We ran rev-vdW-DF2 on the band of the Si-H stretch of SiH bonded to three Si (2 modes per cell) at the reacting site after the step SnH4(g) → SnH3* + H* (at two bonded surface atoms (bare Si and bare Si)) on Si(110) with adsorbed H covering the rest of the surface (in-plane cell area of 1.3 nm²) (remark: the product may have lower forms) and found that its harmonic band position averaged over modes with intensities as weights is 2081 1/cm.
When InSb (F-43m) with Te on 1.56% of the Sb sites (2.3×10²⁰ cm⁻³) (periodic array of neutral dopants, at the undoped r2SCAN+rVV10 lattice, no spin-orbit coupling) is calculated with DFT-r2SCAN (remark: not checked against measurements), the rigid-band Fermi level above the CBM of the pristine host at the same electron density is 0.842 eV and the DOS at the Fermi level in the rigid-band approximation (undoped host, same electron density) is 1.9e+21 per eV per cm³.
We ran ωB97M-V/SMD//B3LYP-D4 on the fourth intermediate in the aqueous cleavage of the Si-N bond of Si(NH2)2(OH)-NHSiH3 (a cluster model of silicon nitride) by H3PO4 (4 further explicit waters, etchant at 1 mol/L, associative path; at this point: adduct) and found that its Wiberg bond order between the central Si and the leaving N is 0.62, its IAO charge on the central Si atom is 1.75 e and its IAO charge on the leaving N is -1.16 e.
When gaseous IrMeF2 (name: difluoro(methyl)iridium) is calculated with binary-encounter-Bethe (BEB) theory on G0W0 levels//ωB97X-D3(BJ) (remark: not checked against measurements), the total electron impact ionisation cross-section at 70 eV is 11.3 Å², the total electron impact ionisation cross-section at 100 eV is 11.5 Å², the total electron impact ionisation cross-section at 200 eV is 9.73 Å², the total electron impact ionisation cross-section at 500 eV is 6.06 Å² and the total electron impact ionisation cross-section at 1000 eV is 3.76 Å².
We ran PBEsol ΔSCF on r2SCAN+rVV10 geometries on a C atom (bonded to O and 2 C, and to Cu of the surface; C-O 1.44 Å, C-C 1.47 to 1.51 Å, C-surface Cu 2.00 Å) of intact adsorbed hexafluoroacetylacetone (enol) on Cu(100) (clean surface) (areal coverage of 0.99 per square nanometer) (remark: not checked against measurements) and found that its core-level C 1s binding-energy shift (relative to C bonded to O and 2 C in gaseous Hhfac, 1.31, 1.36 and 1.52 Å from its heavy neighbours, after adding the adsorbate-free surface's work function) is -4.04 eV.
When a boron-on-oxygen substitution (B_{O}) in zircon (ZrSiO4) is calculated with G₀W₀@r2SCAN + r2SCAN relaxation energies (remark: a charge may not be stable; the host's gap may be too narrow; not converged with the cell's size; not checked against measurements), the E(+1/0) - E_VBM is 5.11 eV.
We ran LAK on r2SCAN geometries on an O atom (bonded to 2 In and 1 Ga; 3.54 Å from the defect) at interstitial H (charge +1; as a hydroxyl; nearest metals Ga at 2.5 Å, In at 2.6 Å, In at 2.8 Å, In at 3.1 Å and In at 3.3 Å) in In-Ga-Zn oxide (amorphous, 3:2:1 metal atomic ratio) (remark: such values missed their lab check; a learned potential made the glass) and found that its nuclear quadrupole coupling constant C_Q of ¹⁷O is 4.30 MHz.
When an O atom (bonded to 1 In and 2 Ga; 2.69 Å from the defect) at an O vacancy holding one H (charge -1; as H on metal; the missing O was bonded to 3 Ga; nearest metals Ga at 1.6 Å, In at 2.2 Å, Ga at 2.3 Å, Ga at 2.9 Å and Ga at 3.4 Å) in a-In-Ga-O (cation ratio In:Ga = 1:2) is calculated with HSE06 on r2SCAN geometries (remark: such values missed their lab check; a learned potential made the glass; metals trap two of the electrons, and in HSE06 such forms are almost never as stable as charge +1; the sign means little, as η is near 1), the nuclear quadrupole coupling constant C_Q of ¹⁷O is -5.75 MHz.
We ran PBE0-D3(BJ)//ωB97X-D3(BJ) on the gas-phase dissociation CoCp(CO)(NMe3) → CoCp(NMe3) + CO (remark: not checked against measurements; a ground state's spin is unsure) and found that its ΔE_diss(0 K) is 1.33 eV.
When a Zn atom (bonded to 4 O and 1 H; to 4 O without the defect; 1.74 Å from the defect) at an O vacancy holding two H (charge +2; as one H on metal and a hydroxyl; the missing O was bonded to 3 In and 1 Zn; nearest metals Zn at 1.7 Å, In at 2.0 Å, In at 2.6 Å, In at 3.0 Å and In at 3.6 Å) in amorphous In-Zn oxide (In:Zn = 1:3) is calculated with DFT-r2SCAN (remark: such values missed their lab check; a learned potential made the glass), the ⁶⁷Zn quadrupolar coupling constant C_Q is 20.9 MHz and the quadrupole asymmetry parameter η is 0.47.
We ran DFT-r2SCAN on one sulfur atom introduced into the amorphous TaN structure (one model cell, saddle point controlling the easiest unbounded migration path, neighbouring N (1.61 Å) and Ta (2.33, 2.34, 2.80 Å), no ZPE) (remark: not checked against measurements; the glass itself settled at a saddle, which makes this unsure; one hop may have a higher saddle; for H in metallic glasses such barriers are mostly above the measured ones; a learned potential made the glass) and found that its Ea,perm (per atom, vs. triplet S2 gas) is 3.69 eV.
When one impact of a neutral 25 eV Xe atom on bare (110) face of Mo (θi = 0° from the normal, aim point 0.1 Å off the topmost Mo, impact parameter b = 0.10 Å (top Mo) and 1.47 Å (Mo, 2.1 Å deep), T_slab = 0 K, at peak projectile force F_max) is calculated with r2SCAN molecular dynamics (remark: one trajectory, not a mean), the force experienced by the projectile is 42.9 eV/Å, the distance from the impinging particle to its closest molybdenum neighbor is 1.86 Å and the projectile position along the inward surface normal, with the highest host atom as zero is -1.66 Å.
We ran HSE06-D3(BJ)//r2SCAN+rVV10 on the reaction Hf(HCOO)* + F* + HCOOH(g) → Hf(HCOO)2* + HF(g) at a top Hf atom (originally bonded to 6 F; already out on the surface, 6.3 Å from its lattice site) on fluorinated m-HfO2(-111) with 18.3 F/nm² (1.31 nm² supercell with the surface rebuilt) (remark: not checked against measurements; includes a rearrangement of the surface; the surface has many rebuilt forms, and lower ones may exist; the surface is metastable, as it has a lower form) and found that its reaction energy for uptake of the ligand is -0.42 eV.
We ran DLPNO-CCSD(T)/CBS//B3LYP-D4 plus ωB97M-V/SMD solvation on the aqueous cleavage of the Si-C bond of SiF3-CH2Cl (a cluster model of a low-k film, as made or after a plasma) by F⁻ (associative attack at 1 molar etchant, with 3 more water molecules included explicitly) (remark: this method missed its lab check; the change with temperature is unreliable) and found that its log10 of the per-bond transition state theory rate in s⁻¹ at 80 °C in 1 M etchant is -5.6.
We ran HSE06 on r2SCAN geometries on an O atom (bonded to 2 In and 1 Ga; 3.55 Å from the defect) at an O vacancy with one H 4.3 Å away (charge -1; as H on metal; the missing O was bonded to 1 In and 2 Ga; the metals nearest to the vacant site are Ga at 1.6 Å, Ga at 1.7 Å, In at 1.8 Å, Ga at 2.7 Å and Ga at 4.2 Å) in amorphous In-Ga oxide (In:Ga = 1:1) (remark: such values missed their lab check; a learned potential made the glass; metals trap two of the electrons, and in HSE06 such forms are almost never as stable as charge +1) and found that its nuclear quadrupole coupling constant C_Q of ¹⁷O is 5.07 MHz.
We ran DFT-r2SCAN on a hexagonal Al1 N1(10-14) slab in P6_3mc, no. 186 (wurtzite structure, 18.1 Å slab, relaxed in the 1×1 cell, cut between atomic planes 0.38 Å apart, with Al outermost on both sides, on one of the slab's two faces, for the outermost N atom) (remark: the clean faces are a reconstruction, which may need heat to form; may depend on the slab's thickness) and found that its shortest N-Al interatomic distance, lower of 2 distinct values is 1.744 Å, its shortest N-Al interatomic distance, higher of 2 distinct values is 1.789 Å and its atomic magnetic moment is 0.00 μ_B.